Calculated properties

With r2SCAN on r2SCAN+rVV10 geometries, we obtain for the 6-cation-layer rutile (P42/mnm) TiO2(110) slab in vacuum (2×1 cell, bare, 2 La and 1 V_O per 38 Å² cell with La substituted for Ti, dopants in the outermost cation layer) (remark: not checked against measurements) a solution energy (taking up hexagonal La2O3 and giving off rutile TiO2) of 0.239 eV per La and a change on doping in the vacuum-level step (face near the dopants minus far face) of -0.23 eV.

With one-shot HSE06 on r2SCAN+rVV10 orbitals and geometries, we obtain for a free-standing (001) slab of monoclinic (P21/c) ZrO2 with 6 cation layers (bare 2×1 supercell of 54 Å² with 1 La substituting for Zr and 1 interstitial H, dopants in the surface cation layer) (remark: not checked against measurements) a solution energy (taking up hexagonal La2O3 and H2O and giving off monoclinic ZrO2) of -1.801 eV per La.

Calculations on a free-standing (001) slab of monoclinic (P21/c) HfO2 with 6 cation layers (2×1 cell, bare, 1 La on Hf sites and 1 F on O sites per 53 Å² cell, dopants in the second cation layer) with LDA on r2SCAN+rVV10 geometries (remark: not checked against measurements; includes a lasting rearrangement of the host) yield a solution energy (taking up hexagonal La2O3 and HF and giving off monoclinic HfO2 and H2O) of -0.541 eV per La and a change on doping in the vacuum-level step (face near the dopants minus far face) of 0.19 eV.

Calculations on an unsupported 7-cation-layer slab model of the (0001) surface of α-Al2O3 (corundum, R-3c) (bare (2×2) cell, 1 La_Al per 78 Å², dopants in the outermost cation layer, indexed on a 4.8 × 4.8 × 13.0 Å cell) with r2SCAN+rVV10 (remark: not checked against measurements) yield a solution energy (taking up hexagonal La2O3 and giving off corundum) of -0.221 eV per La and a change on doping in the vacuum-level step (face near the dopants minus far face) of -1.43 eV.

Calculations on an isolated slab with 6 metal-atom layers built from bulk ferroelectric Pca21 Hf0.5Zr0.5O2 in the (001) orientation (polar axis c, Hf and Zr in alternate planes, 1×2 cell, with 2 × (OH⁻ added on the positive face and H⁺ added on the negative face), doped with 1 La for Hf and 1 F for O per 53 Å² cell, dopants in the middle layers) with LDA on r2SCAN+rVV10 geometries (remark: not checked against measurements; includes a lasting rearrangement of the host; includes a rearrangement of a face) yield a solution energy (taking up hexagonal La2O3 and HF and giving off monoclinic HfO2 and H2O) of -1.065 eV per La.